r2SCAN meta-GGA predicts that fcc Nd (space group Fm-3m) has a density of states at the Fermi level of 1.30 per eV per atom.

r2SCAN meta-GGA predicts that Nb6CP2 (space group C2/m) has a density of states at the Fermi level of 0.41 per eV per atom.

r2SCAN meta-GGA predicts that Ca2CuAl4Ge2 (space group I4/mmm) has a density of states at the Fermi level of 0.31 per eV per atom.

r2SCAN meta-GGA gives Pt<sub>4</sub>Ag (space group I4/mmm, No. 139) a density of states at the Fermi level of 1.13 per eV per atom.